First-principles data

When trigonal LiIrSe2 [P-3m1] is calculated with r²SCAN, the mass density is 8.18 g cm⁻³, the energy relative to competing phases is 8 meV/atom and the atomization energy per atom is 4.20 eV atom⁻¹.
We ran PBEsol on hexagonal ZrTcSi [P-62m] and found that its magnetic moment per atom is 0.00 μ_B/atom.